Calculated properties

crystal; space group; system; functional; remark; result
cubic ZnS; -; sulfur vacancy adjacent to hydrogen in an interstitial position, charge -1, atom: S with 4 Zn at 2.31 to 2.69 Å, 3.6 Å from the defect; DFT-r2SCAN; the vacancy's electrons may be shared out unevenly; "ground-state Bader charge of S -0.94 e; defect-induced change in the Bader charge on sulfur 0.00 e"
CoSi2; Fm-3m; random distribution of interstitial carbon, 2.9 per 100 lattice sites, begun near sites of Co, with those atoms pushed between the sites instead; DFT-PBEsol; -; "typical nearest-neighbor distance d(C–C) 5.19 Å; typical nearest-neighbor distance from C to Co 3.19 Å; typical nearest-neighbor distance from C to Si 1.95 Å; typical nearest-neighbor distance d(Co–Co) 3.63 Å; typical nearest-neighbor distance from Co to Si 2.24 Å; typical nearest-neighbor distance d(Si–Si) 2.58 Å"
reaction Ni(CH3N(CH3)CH2CHN(CH3)CH3)Cl2* → NiCl2* + CH3N(CH3)CH2CHN(CH3)CH3* on Ni/Si-terminated NiSi(010) (axes b < a < c); -; -; harmonic transition-state theory on rev-vdW-DF2; "this method missed its lab check on barriers; further bonds break past the saddle"; "log10 kf(200 °C) in s⁻¹ 11.9; log10 kf(300 °C) in s⁻¹ 12.1; log10 kf(400 °C) in s⁻¹ 12.2; 300 °C reverse rate constant per site at unit coverages, log10(k/s⁻¹) 3.7"
Si; Fd-3m; Ca_i at the 90° Shockley partial, Burgers vector 1/6⟨112⟩, line along ⟨110⟩, glide plane (111), core structure: glide set, with the single-period reconstruction, one defect per 15.4 Å of line; DFT-r2SCAN; not checked against measurements; "core-site defect level (+2/+1) above bulk Ev 0.47 eV; ε(+2/+1) − E_VBM in the bulk 0.57 eV"
HfO2/SiO2 gate stack on Si(001); -; "O atom (bonded to 3 Hf at 1.96 to 2.07 Å; 1.5 Å from the defect's centre; 2.2 Å into the amorphous HfO2 from the SiO2/HfO2 interface nearest the channel's upper face) at an O vacancy (charge +2; 1.6 Å into the amorphous HfO2 from the SiO2/HfO2 interface nearest the channel's upper face) in a stack"; r2SCAN ΔSCF on HSE06 geometries; "atoms' shifts narrowly missed their lab check; one small model of the interface; includes a wider rearrangement of the stack; atoms move off their sites; the defect has rebonded away from its first site; a final state kept from drawing electrons into an empty level; includes this model's interface dipole; not converged with the cell's size"; O 1s BE shift vs. the mean BE inside defect-free a-SiO2 on the channel's top surface -0.97 eV
amorphous indium gallium zinc oxide with an atomic ratio of In:Ga:Zn = 2:1:1; -; "In atom (neighbours O at 2.02, 2.07, 2.08 and 2.27 Å; H at 2.44 Å; nearest metal Zn at 2.97 Å; 2.26 Å from the defect) at an O vacancy with one H 2.0 Å away (charge 0; as H on metal; the missing O was bonded to 1 In, 1 Ga and 1 Zn; the metals nearest to the vacant site are Ga at 1.7 Å, In at 2.3 Å, Zn at 2.6 Å, Zn at 2.9 Å and Ga at 3.4 Å)"; HSE06 on r2SCAN geometries; "not checked against measurements; a learned potential made the glass; this method's Ga and In couplings were 30 to 70% too small in two measured radicals; the isotropic part lacks core polarization; this form is never the stable one in HSE06"; "isotropic ¹¹⁵In HFCC 124 MHz; principal ¹¹⁵In hyperfine coupling constant of least magnitude 101 MHz; ¹¹⁵In hyperfine interaction along the principal axis of second-strongest coupling 103 MHz; ¹¹⁵In hyperfine interaction along the principal axis of strongest coupling 169 MHz"
ordered Hf0.5Zr0.5O2; Pc; silicon at the hafnium position adjacent to tungsten at the hafnium position, atomically ordered alloy, global-minimum geometry for each charge state q; DFT-HSE06; not checked against measurements; "change in formation energy per unit tensile biaxial strain in the (001) plane for charge state +2 with the Fermi level at the valence band maximum -37 meV/%; linear coefficient of E_f(ε) for uniaxial stress in the [100] direction, ε > 0 in tension, charge state +2, εF at the VBM -118 meV/%"
amorphous indium gallium zinc oxide with an atomic ratio of In:Ga:Zn = 1:1:2; -; "O atom (bonded to 2 In and 2 Zn; 3.67 Å from the defect) at interstitial H (charge +1; as a hydroxyl; nearest metals Zn at 2.4 Å, Zn at 2.4 Å, Zn at 2.5 Å, In at 2.7 Å and Zn at 2.8 Å)"; HSE06 on r2SCAN geometries; "such values missed their lab check; a learned potential made the glass; includes a lasting rearrangement of the glass"; ¹⁷O quadrupolar coupling constant C_Q -3.25 MHz
ZnInGaO4; R3m; niobium at the gallium position, ordered model, q = +2, n_def = 1×10²⁰ cm⁻³, without phonon-carrier scattering; PBEsol (partly with r2SCAN force constants) + T-matrix and Boltzmann transport; "the same calculation in r2SCAN missed its lab check on dopants that give free carriers; the defect's scattering is probably a little low; the real, disordered material conducts heat much less well"; c-axis lattice thermal conductivity κL at 300 K 15.7 W/mK
Ge-site-doped SiGe (F-43m) with 7.3×10²⁰ Zn atoms per cm³ (3.12% of that sublattice); -; non-SOC calculation, ordered alloy host at its undoped r2SCAN lattice constants, periodic neutral impurity array; TASK on r2SCAN geometries; "not checked against measurements; the mass is rough, as the band is strongly mixed"; Fermi velocity relative to that of the undoped band, corrected for supercell zone folding 0.96
H-elimination step cyclo[C(CHO)CHCHCHCH]* → cyclo[C(CO)CHCHCHCH]* + H* on an Rh(100) slab; -; -; harmonic transition-state theory on r2SCAN+rVV10//rev-vdW-DF2; the same calculation in rev-vdW-DF2 missed its lab check on barriers; "log10 kf(200 °C) in s⁻¹ 6.7; log10 kf(300 °C) in s⁻¹ 7.8; log10 kf(400 °C) in s⁻¹ 8.6; 300 °C reverse rate constant per site at unit coverages, log10(k/s⁻¹) 6.8"
α-quartz GeO2; P3121; Y on Ge's site, charge +2, spin 3/2, about C1 symmetry, nucleus: O with 1 Ge at 1.83 Å and 1 Y at 2.27 Å, 2.92 Å from the atom with the most spin; DFT-HSE06; "a lower, rearranged state exists; a state with opposed spins is lower; the ground state is unsure"; "isotropic ¹⁷O HFCC -14.5 MHz; anisotropic ¹⁷O hyperfine coupling constant b (A∥ = a + 2b) -43.4 MHz; oxygen-17 quadrupole coupling constant (QCC) -14.2 MHz; quadrupole asymmetry parameter 0.55; Voronoi atomic spin population ρ 0.882 electrons; l = 0 projected spin population in the atom's PAW sphere 0.012 electrons"